DFT results

[PBEsol ΔSCF on r2SCAN+rVV10 geometries] clean RuAl(110), Cl atom (bonded to Zr, and to Ru of the surface; one of 4 alike) of intact adsorbed ZrCl4, coverage 1.00 per nm² (remark: not checked against measurements): Cl 2p3/2 XPS chemical shift referenced to Cl bonded to Zr in the free ZrCl₄ molecule after addition of the adsorbate-free surface's work function = -2.61 eV
[HSE06 ΔSCF on r2SCAN+rVV10 geometries] (101) surface of α-cristobalite SiO₂ with a single-silanol density of 4.9 nm⁻², Cl atom (in Cl3HTa; bonded to Ta; Cl-Ta 2.25 Å) of the adsorbed product of the step O-TaCl4* + SiH4 → O-TaHCl3* + SiH3Cl (earlier: TaCl5 binds at O-H and loses Cl as HCl), coverage 0.61 per nm² (remark: not checked against measurements; the product may have lower forms): chemical shift ΔE_b of the Cl 2p3/2 photoelectron line against its mean position for the different Ta-bonded Cl atoms in TaCl₅ vapour = -0.28 eV
[RPBE ΔSCF on r2SCAN+rVV10 geometries] clean Ir(111), Cl atom (in AlCl2; bonded to Al, and to Ir of the surface) of the adsorbed product of the step AlCl3 → AlCl2* + Cl*, coverage 0.98 per nm² (remark: not checked against measurements; the product may have lower forms): Cl 2p3/2 XPS chemical shift referenced to Cl bonded to Al in the free AlCl₃ molecule after addition of the adsorbate-free surface's work function = -2.50 eV
[PBEsol ΔSCF on r2SCAN+rVV10 geometries] Si-terminated bare CoSi₂(111) surface (outermost trilayer Si-Co-Si), Cl atom (bonded to Zr, and to Si of the surface; one of 2 alike) of intact adsorbed ZrCl4, coverage 0.91 per nm² (remark: not checked against measurements; at best metastable, as a reacted form is lower): Cl 2p3/2 XPS chemical shift referenced to Cl bonded to Zr in the free ZrCl₄ molecule after addition of the adsorbate-free surface's work function = -1.99 eV
[RPBE ΔSCF on r2SCAN+rVV10 geometries] clean Mo(110), Cl atom (bonded to Hf, and to 3 Mo of the surface; one of 2 alike) of intact adsorbed HfCp2Cl2, coverage 0.89 per nm² (remark: not checked against measurements; at best metastable, as a reacted form is lower): core-level Cl 2p3/2 binding-energy shift (relative to Cl bonded to Hf in gaseous HfCp2Cl2, after adding the adsorbate-free surface's work function) = 0.17 eV
[RPBE ΔSCF on r2SCAN+rVV10 geometries] (0001) face of ruthenium with 25% of its hcp hollows filled by oxygen in a 2×2 superstructure, Cl atom (bonded to Ru of the surface; one of 3 alike) of reacted InCl3 (split into In (on Ru) and 3 × Cl (on Ru)), coverage 0.99 per nm² (remark: not checked against measurements; other products may be lower): Cl 2p3/2 XPS chemical shift referenced to Cl bonded to In in the free InCl₃ molecule after addition of the adsorbate-free surface's work function = -3.44 eV
[r2SCAN ΔSCF on r2SCAN+rVV10 geometries] amorphous HfO₂ with 6.7 F atoms/nm², Cl atom (bonded to Hf of the surface) of reacted MoO2Cl2 (split into ClMoO2 (on Hf and O) and Cl (on Hf)), coverage 0.84 per nm² (remark: not checked against measurements; one small patch, and a learned potential made the glass; the surface is metastable, as it has a lower form; other products may be lower): Cl 2p3/2 CLS vs. Mo-bonded Cl in gas-phase MoO₂Cl₂ = -3.02 eV, initial-state contribution to the chlorine 2p3/2 chemical shift from chlorine bonded to molybdenum in MoO₂Cl₂ vapour = -1.90 eV, Cl 2p3/2 BE shift due to final-state effects, referenced to Cl bound to Mo in MoO₂Cl₂ vapor = -1.12 eV
[r2SCAN ΔSCF on r2SCAN+rVV10 geometries] hydroxylated α-Al2O3(0001), with 15.3 bridging OH per nm², Cl atom (bonded to Ti; accepting an H bond from O; one of 4 alike) of intact adsorbed TiCl4, coverage 0.73 per nm² (remark: not checked against measurements): Cl 2p3/2 CLS vs. Ti-bonded Cl in gas-phase TiCl₄ = -4.17 eV, initial-state contribution to the chlorine 2p3/2 chemical shift from chlorine bonded to titanium in TiCl₄ vapour = -3.15 eV, Cl 2p3/2 BE shift due to final-state effects, referenced to Cl bound to Ti in TiCl₄ vapor = -1.02 eV
[HSE06 ΔSCF on r2SCAN+rVV10 geometries] H–Si(100)(2×1) with one Si–H bond per dimer atom, Cl atom (bonded to Si of the surface) of reacted SOCl2 (split into ClOS (on Si) and Cl (on Si)), coverage 0.85 per nm² (remark: not checked against measurements; other products may be lower): Cl 2p3/2 CLS vs. S-bonded Cl in gas-phase SOCl₂ = -2.50 eV